Simulation summary

r²SCAN predicts that GaPdDy in Pnma has a density of 9.65 g/cm³, an energy above competing phases of -39 meV/atom and a states at Fermi level of 0.52 per eV per atom.
r2SCAN+rVV10 gives CoZr2 in I4/mcm a density of 7.26 g/cm³, an energy above competing phases of 46 meV/atom, a cohesive energy of 5.81 eV/atom and a states at Fermi level of 0.87 per eV per atom.
r²SCAN gives NiLi3H3 in P4/mmm a density of 2.35 g/cm³, an energy above competing phases of 71 meV/atom, a cohesive energy of 2.67 eV/atom and a states at Fermi level of 0.08 per eV per atom.
r²SCAN predicts that InHo2Ge2 in P4/mbm has a density of 8.82 g/cm³, an energy above competing phases of 5 meV/atom and a states at Fermi level of 0.47 per eV per atom.
GGA-PBEsol gives SnNa2Cl6 in R3 a density of 2.58 g/cm³.
r2SCAN+rVV10 predicts that Zn2NCl in Pna21 has a density of 4.57 g/cm³, an energy above competing phases of -100 meV/atom and a cohesive energy of 3.05 eV/atom.
r²SCAN predicts that anti-Ruddlesden–Popper Ca4As2O in I4/mmm has a density of 3.42 g/cm³.
r²SCAN predicts that Zn2Na4Rb2O5 in C2/m has a density of 3.58 g/cm³, an energy above competing phases of 98 meV/atom and a cohesive energy of 3.14 eV/atom.
r²SCAN gives W3CsO9 in P6/mmm a density of 7.58 g/cm³, an energy above competing phases of -13 meV/atom, a cohesive energy of 6.25 eV/atom and a states at Fermi level of 0.11 per eV per atom.
r2SCAN+rVV10 predicts that HgTlCs2Br2Cl4 in I4/mmm has a density of 4.97 g/cm³, an energy above competing phases of 26 meV/atom, a cohesive energy of 2.73 eV/atom and a states at Fermi level of 0.12 per eV per atom.
r2SCAN+D4 gives SiNF in Pca21 a density of 2.96 g/cm³ and an energy above competing phases of -19 meV/atom.
r²SCAN predicts that PbTlPt in F-43m has a density of 13.39 g/cm³, an energy above competing phases of 9 meV/atom, a cohesive energy of 3.72 eV/atom and a states at Fermi level of 0.38 per eV per atom.
r2SCAN+rVV10 predicts that BeSrH4 in I41/amd has a density of 2.66 g/cm³, an energy above competing phases of 55 meV/atom and a cohesive energy of 3.01 eV/atom.
r²SCAN gives Re4WN in P3m1 a density of 19.67 g/cm³, an energy above competing phases of 57 meV/atom, a cohesive energy of 7.26 eV/atom and a states at Fermi level of 0.50 per eV per atom.
r²SCAN predicts that FeMn2P2 in P-4m2 has a density of 5.78 g/cm³, an energy above competing phases of 90 meV/atom, a cohesive energy of 4.03 eV/atom and a states at Fermi level of 0.34 per eV per atom.
When SnSb2Te4 (R-3m) is measured, the density is 6.493 g/cm³ (trigonal, calculated from lattice parameters). optB86b-vdW gives SnSb2Te4 in R-3m a density of 6.40 g/cm³ and an energy above competing phases of -1 meV/atom.
r²SCAN predicts that KZn2ReN4 in I-42m has a density of 6.30 g/cm³ and a cohesive energy of 4.01 eV/atom.
r2SCAN+rVV10 gives LaIn3Te4 in Pm-3m a density of 6.33 g/cm³, an energy above competing phases of 115 meV/atom, a cohesive energy of 3.54 eV/atom and a states at Fermi level of 0.43 per eV per atom.
r2SCAN+rVV10 predicts that SnTl2Cl6 in Fm-3m has a density of 5.11 g/cm³ and a cohesive energy of 3.09 eV/atom.
r²SCAN predicts that CdAu2Cs2 in Immm has a density of 7.54 g/cm³, an energy above competing phases of 67 meV/atom, a cohesive energy of 2.10 eV/atom and a states at Fermi level of 0.49 per eV per atom.
GGA-PBEsol gives WTiC2 in P63/mmc a density of 10.67 g/cm³ and a states at Fermi level of 0.10 per eV per atom.
r²SCAN gives La4As3Te in R-3m a density of 6.11 g/cm³, an energy above competing phases of 1 meV/atom, a cohesive energy of 5.21 eV/atom and a states at Fermi level of 0.28 per eV per atom.
In the lab, SnSe (orthorhombic, Pnma) shows a density of 6.18 g/cm³. vdW-DF-cx gives rock-salt SnSe a density of 6.15 g/cm³ and a states at Fermi level of 0.021 per eV per atom.
r2SCAN+rVV10 gives In5Sb in C2/m a density of 7.29 g/cm³ and a states at Fermi level of 0.41 per eV per atom.
r2SCAN+D4 predicts that SiH in Pnma has a density of 1.68 g/cm³ and an energy above competing phases of 47 meV/atom.
r2SCAN+rVV10 gives Ga4HgAs4Se in R3m a density of 6.05 g/cm³, an energy above competing phases of 17 meV/atom and a cohesive energy of 3.18 eV/atom.
r²SCAN gives ZrTbSb in I4/mmm a density of 8.09 g/cm³, an energy above competing phases of -3 meV/atom and a states at Fermi level of 0.96 per eV per atom.
Experimentally, TiO2 (Pnma) has a density of 3.87 g/cm³ (TiO2-R (ramsdellite)). Experimentally, TiO2 (phase not stated) has a cohesive energy of 1913 kJ/mol (atomisation enthalpy at 298 K). r2SCAN+rVV10 gives ramsdellite-type TiO2 a density of 3.98 g/cm³, an energy above competing phases of 63 meV/atom and a cohesive energy of 6.86 eV/atom.
r²SCAN gives CdPt2Sr2 in Immm a density of 9.04 g/cm³, an energy above competing phases of 1 meV/atom, a cohesive energy of 4.02 eV/atom and a states at Fermi level of 0.45 per eV per atom.
In the lab, Sb2O3 (phase not stated) shows a density of 5.75 g/cm³ (pigment, from specific gravity) and a cohesive energy of 4.0547 eV per atom (0 K). r2SCAN+rVV10 gives Sb2O3 in Ama2 a density of 5.33 g/cm³ and a cohesive energy of 4.24 eV/atom.
GGA-PBEsol gives ReHf2 in I4/mmm a density of 16.15 g/cm³ and a states at Fermi level of 1.20 per eV per atom.
r2SCAN+rVV10 predicts that YCCl in C2/m has a density of 3.82 g/cm³.